Calculated properties

monoclinic (P21/c) Hf0.5Zr0.5O2 with Y on 6.25% and Ti on 3.12% of cation sites and compensating vacancies on 1.56% of O sites, fully relaxed, single Zr15Hf14Y2TiO63 SQS
functional: r2SCAN+rVV10
remark: not checked against measurements
shortest edge length of the pseudo-cubic unit cell: 5.139 Å
median of the three pseudocubic lattice parameters: 5.209 Å
maximum pseudocubic lattice parameter: 5.283 Å

monoclinic (P21/c) ZrO2 with La on 6.25% of the cation sites and compensating vacancies on 1.56% of the O sites, clamped to the polar phase's (001) plane at +1% biaxial strain, in its own lowest orientation, one quasi-random Zr30La2O63 cell
functional: r2SCAN meta-GGA
remark: not checked against measurements
shortest edge length of the pseudo-cubic unit cell: 5.150 Å
median of the three pseudocubic lattice parameters: 5.291 Å
maximum pseudocubic lattice parameter: 5.370 Å

zinc-doped ZrO2, antipolar orthorhombic phase (Pbca), 3.12% of cation sites doped, 1.56% of oxygen sites vacant as compensation, fully relaxed, single Zr31ZnO63 SQS
functional: DFT-LDA
remark: not checked against measurements
shortest edge length of the pseudo-cubic unit cell: 4.983 Å
median of the three pseudocubic lattice parameters: 5.041 Å
maximum pseudocubic lattice parameter: 5.202 Å

Y+Ta co-substituted ZrO2 with the tetragonal P42/nmc structure (cation-site fractions: 12.5% Y, 12.5% Ta), fully relaxed, single Zr24Y4Ta4O64 SQS
functional: r2SCAN+rVV10
remark: not checked against measurements
shortest edge length of the pseudo-cubic unit cell: 5.107 Å
median of the three pseudocubic lattice parameters: 5.123 Å
maximum pseudocubic lattice parameter: 5.193 Å

P21/c HfO2 with 6.25% of the cations replaced by Gd and 6.25% by Nb, fully relaxed, single Hf28Gd2Nb2O64 SQS
functional: HSE06 hybrid DFT
remark: not checked against measurements
shortest edge length of the pseudo-cubic unit cell: 5.141 Å
median of the three pseudocubic lattice parameters: 5.188 Å
maximum pseudocubic lattice parameter: 5.320 Å

erbium-doped HfO2, antipolar orthorhombic phase (Pbca), 18.8% of cation sites doped, 4.69% of oxygen sites vacant as compensation, fully relaxed, single Hf26Er6O61 SQS
functional: r2SCAN+rVV10
remark: not checked against measurements; a more distorted form of the stress-free antipolar phase is lower
shortest edge length of the pseudo-cubic unit cell: 5.065 Å
median of the three pseudocubic lattice parameters: 5.116 Å
maximum pseudocubic lattice parameter: 5.237 Å

monoclinic P21/c Hf0.5Zr0.5O2 with 6.25% Sn substitution on the cation sublattice and 3.12% uncompensated vacancies on the O sublattice, fully relaxed, single Hf15Zr15Sn2O62 SQS
functional: r2SCAN meta-GGA
remark: not checked against measurements
shortest edge length of the pseudo-cubic unit cell: 5.111 Å
median of the three pseudocubic lattice parameters: 5.197 Å
maximum pseudocubic lattice parameter: 5.319 Å

antipolar orthorhombic (Pbca) HfO2 with Ba on 3.12% of the cation sites and compensating vacancies on 1.56% of the O sites, clamped to the polar phase's (111) plane at -1% biaxial strain, in its own lowest orientation, one quasi-random Hf31BaO63 cell
functional: r2SCAN+rVV10
remark: not checked against measurements
shortest edge length of the pseudo-cubic unit cell: 4.987 Å
median of the three pseudocubic lattice parameters: 5.063 Å
maximum pseudocubic lattice parameter: 5.227 Å

tetragonal (P42/nmc) ZrO2 with Bi on 12.5% of the cation sites and compensating vacancies on 3.12% of the O sites, stress-free, one quasi-random Zr28Bi4O62 cell
functional: DFT (PBEsol)
remark: not checked against measurements
shortest edge length of the pseudo-cubic unit cell: 5.114 Å
median of the three pseudocubic lattice parameters: 5.126 Å
maximum pseudocubic lattice parameter: 5.221 Å

antipolar orthorhombic (Pbca) HfO2 with Yb on 6.25% of the cation sites and compensating vacancies on 1.56% of the O sites, stress-free, one quasi-random Hf30Yb2O63 cell
functional: DFT-LDA
remark: not checked against measurements
shortest edge length of the pseudo-cubic unit cell: 4.961 Å
median of the three pseudocubic lattice parameters: 5.026 Å
maximum pseudocubic lattice parameter: 5.185 Å

antipolar Pbca phase of ZrO2 with 6.25% of the cations replaced by Ce, layer by layer, in adjacent cation planes normal to the b axis of the ferroelectric phase, no external stress, supercell composition Zr30Ce2O64
functional: DFT-LDA
shortest edge length of the pseudo-cubic unit cell: 5.016 Å
median of the three pseudocubic lattice parameters: 5.054 Å
maximum pseudocubic lattice parameter: 5.227 Å

non-polar orthorhombic (Pbcn) HfO2 with Ce on 6.25% of the cation sites, with the dopants filling adjacent cation planes in turn, normal to the polar phase's b axis, stress-free, Hf30Ce2O64 cell
functional: r2SCAN meta-GGA
shortest edge length of the pseudo-cubic unit cell: 4.942 Å
median of the three pseudocubic lattice parameters: 5.240 Å
maximum pseudocubic lattice parameter: 5.742 Å

In+Nb co-substituted HfO2 with the tetragonal P42/nmc structure (cation-site fractions: 12.5% In, 12.5% Nb), fully relaxed, single Hf24In4Nb4O64 SQS
functional: DFT (PBEsol)
remark: not checked against measurements; the tetragonal cell is distorted, and is tetragonal only on average
shortest edge length of the pseudo-cubic unit cell: 5.055 Å
median of the three pseudocubic lattice parameters: 5.072 Å
maximum pseudocubic lattice parameter: 5.218 Å

monoclinic (P21/c) ZrO2 with In on 3.12% of the cation sites and Ta on 3.12% of the cation sites, stress-free, one quasi-random Zr30InTaO64 cell
functional: r2SCAN meta-GGA
remark: not checked against measurements
shortest edge length of the pseudo-cubic unit cell: 5.149 Å
median of the three pseudocubic lattice parameters: 5.220 Å
maximum pseudocubic lattice parameter: 5.329 Å

P21/c ZrO2 with 12.5% of the cations replaced by Ga and 12.5% by Nb, fully relaxed, single Zr24Ga4Nb4O64 SQS
functional: r2SCAN meta-GGA
remark: not checked against measurements
shortest edge length of the pseudo-cubic unit cell: 5.101 Å
median of the three pseudocubic lattice parameters: 5.120 Å
maximum pseudocubic lattice parameter: 5.349 Å

tetragonal (P42/nmc) ZrO2 with Al on 6.25% of the cation sites and compensating vacancies on 1.56% of the O sites, clamped to the polar phase's (001) plane at +1% biaxial strain, in its own lowest orientation, one quasi-random Zr30Al2O63 cell
functional: DFT-LDA
remark: not checked against measurements; the tetragonal cell is distorted, and is tetragonal only on average
shortest edge length of the pseudo-cubic unit cell: 4.996 Å
median of the three pseudocubic lattice parameters: 5.050 Å
maximum pseudocubic lattice parameter: 5.242 Å

yttrium-doped Hf0.5Zr0.5O2, antipolar orthorhombic phase (Pbca), 6.25% of cation sites doped, 1.56% of oxygen sites vacant as compensation, in-plane lattice fixed to the polar phase's (111) plane at -1% biaxial strain, most stable orientation of this phase, one Hf15Zr15Y2O63 special quasirandom structure
functional: r2SCAN+rVV10
remark: not checked against measurements
shortest edge length of the pseudo-cubic unit cell: 5.013 Å
median of the three pseudocubic lattice parameters: 5.077 Å
maximum pseudocubic lattice parameter: 5.233 Å

antipolar orthorhombic (Pbca) ZrO2 with Ti on 6.25% of the cation sites, clamped to the polar phase's (001) plane at +1% biaxial strain, in its own lowest orientation, one quasi-random Zr30Ti2O64 cell
functional: DFT-LDA
remark: not checked against measurements
shortest edge length of the pseudo-cubic unit cell: 4.925 Å
median of the three pseudocubic lattice parameters: 5.045 Å
maximum pseudocubic lattice parameter: 5.253 Å

charge-compensated Mg-doped tetragonal HfO2 (P42/nmc) with Mg on 3.12% of cation sites and vacancies on 1.56% of O sites, in-plane lattice fixed to the polar phase's (001) plane at 0% biaxial strain, most stable orientation of this phase, one Hf31MgO63 special quasirandom structure
functional: r2SCAN meta-GGA
remark: not checked against measurements; the tetragonal cell is distorted, and is tetragonal only on average
shortest edge length of the pseudo-cubic unit cell: 5.028 Å
median of the three pseudocubic lattice parameters: 5.090 Å
maximum pseudocubic lattice parameter: 5.239 Å

O-deficient antipolar orthorhombic (Pbca) ZrO2 with 6.25% of the O sites vacant, uncompensated, no external stress, supercell composition Zr32O60
functional: DFT (PBEsol)
remark: not checked against measurements
shortest edge length of the pseudo-cubic unit cell: 5.025 Å
median of the three pseudocubic lattice parameters: 5.026 Å
maximum pseudocubic lattice parameter: 5.249 Å

antipolar Pbca phase of HfO2 with 3.12% of the cations replaced by Gd, another 3.12% by Sc and 1.56% of the O atoms removed for charge compensation, fully relaxed, single Hf30GdScO63 SQS
functional: DFT (PBEsol)
remark: not checked against measurements
shortest edge length of the pseudo-cubic unit cell: 5.011 Å
median of the three pseudocubic lattice parameters: 5.059 Å
maximum pseudocubic lattice parameter: 5.226 Å

tetragonal (P42/nmc) ZrO2 with Sn on 18.8% of the cation sites, stress-free, one quasi-random Zr26Sn6O64 cell
functional: r2SCAN+rVV10
remark: not checked against measurements
shortest edge length of the pseudo-cubic unit cell: 5.086 Å
median of the three pseudocubic lattice parameters: 5.088 Å
maximum pseudocubic lattice parameter: 5.256 Å

charge-compensated Ba-doped tetragonal Hf0.5Zr0.5O2 (P42/nmc) with Ba on 3.12% of cation sites and vacancies on 1.56% of O sites, in-plane lattice fixed to the polar phase's (111) plane at -1% biaxial strain, most stable orientation of this phase, one Zr16Hf15BaO63 special quasirandom structure
functional: DFT (PBEsol)
remark: not checked against measurements; the tetragonal cell is distorted, and is tetragonal only on average
shortest edge length of the pseudo-cubic unit cell: 5.096 Å
median of the three pseudocubic lattice parameters: 5.114 Å
maximum pseudocubic lattice parameter: 5.141 Å

tetragonal (P42/nmc) ZrO2 with Gd on 12.5% of the cation sites and compensating vacancies on 3.12% of the O sites, clamped to the polar phase's (001) plane at 0% biaxial strain, in its own lowest orientation, one quasi-random Zr28Gd4O62 cell
functional: DFT-LDA
remark: not checked against measurements
shortest edge length of the pseudo-cubic unit cell: 5.064 Å
median of the three pseudocubic lattice parameters: 5.067 Å
maximum pseudocubic lattice parameter: 5.228 Å